At the rVV10 level, Ge2SeTe (R3m, rhombohedral) (+3% uniaxial strain parallel to [1-100]) shows a strain energy of 3.527 meV per atom and a uniaxial stress (+ tensile, − compressive) of 1.305 GPa.